Simulation summary

Formula & Symmetry & Theory & Remark & Result & measured \\
\hline
NiIrPS3 & Pmn21 & r2SCAN+rVV10 & - & crystal density 6.74 g/cm^3; atomisation energy per atom 4.84 eV atom⁻¹ & - \\
YSc2Ni intermetallic & Pnma & DFT (PBE) & - & crystal density 4.37 g/cm^3; energy relative to the most stable decomposition products 20 meV/atom; atomisation energy per atom 4.55 eV atom⁻¹; density of states at the Fermi energy 1.29 per eV per atom & - \\
thortveitite-type zinc pyrovanadate & - & r2SCAN+rVV10 & - & total magnetic moment per atom 0.0 μB per atom & - \\
cubic scandium dodecaboride & - & DFT (r2SCAN) & - & crystal density 2.86 g/cm^3; energy relative to the most stable decomposition products -18 meV/atom; atomisation energy per atom 6.25 eV atom⁻¹; density of states at the Fermi energy 0.08 per eV per atom & density 2.836 g/cm³ (cubic, X-ray density) \\
rubidium sodium oxide (Rb2Na4O3) & R-3m & r2SCAN+rVV10 & - & volume 18 Å^3/atom & - \\
lead copper sulfide (PbCu2S2) & I4/mmm & HSE06 with spin-orbit coupling & - & calculated band gap 0.5 eV & - \\
thorium rhodium germanide (ThRh2Ge2) & I4/mmm & DFT (r2SCAN) & - & formation energy from the elements -0.9 eV atom⁻¹ & - \\
KRu2As2 & I4/mmm & r2SCAN+rVV10 & - & formation energy from the elements -0.5 eV atom⁻¹ & - \\
Zr2CCl2 & P-3m1 & r2SCAN+rVV10 & - & crystal density 4.82 g/cm^3; energy relative to the most stable decomposition products -129 meV/atom & - \\
FeBe4Al & F-43m & DFT (r2SCAN) & - & crystal density 3.63 g/cm^3; energy relative to the most stable decomposition products -49 meV/atom; atomisation energy per atom 4.10 eV atom⁻¹; density of states at the Fermi energy 0.26 per eV per atom & - \\
PbThBr6 & R-3 & hybrid DFT (HSE06) & - & calculated Eg (direct) 4.34 eV & - \\
thallium copper manganese fluoride (TlCuMnF6) & C2/c & DFT (r2SCAN) & the magnetic order is undecided & maximum magnetic moment on an individual atom 3.18 μ_B; magnetization 0.00 T; energy change from FM to the most stable non-FM ordering -46 meV per magnetic atom & - \\